crystal & functional & work of interfacial separation [J/m2] & shortest distance across the interface [Å] & interfacial dipole shift [eV] \\
\hline
Fd-3m CoAl2O4(110) on P-4m2 Si3Ge(112) [diamond structure (110)] & r2SCAN+rVV10 & 1.71 & 1.73 & -0.423 \\